Simulation summary

HSE06 on r2SCAN geometries run on low-density amorphous InGaZnO4 (4.75 g/cm³), In atom (neighbours O at 2.09, 2.09, 2.12, 2.13 and 2.23 Å; nearest metal Ga at 2.98 Å; 2.83 Å from the defect) at interstitial H (charge 0; as H on metal; nearest metals Zn at 1.7 Å, In at 2.6 Å, In at 2.8 Å, In at 3.0 Å and Ga at 3.2 Å) (remark: a learned potential made the glass; the structure isn't a minimum in HSE06; this method's Ga and In couplings were 30 to 70% too small in two measured radicals; the isotropic part lacks core polarization; this form is never the stable one in HSE06) finished: isotropic part of the ¹¹⁵In hyperfine tensor = -42.5 MHz, principal value of A(¹¹⁵In) with the smallest magnitude = -40.7 MHz, A_mid(¹¹⁵In) (hyperfine principal value of intermediate magnitude) = -42.4 MHz, principal hyperfine parameter A_ii of ¹¹⁵In (largest in magnitude) = -44.4 MHz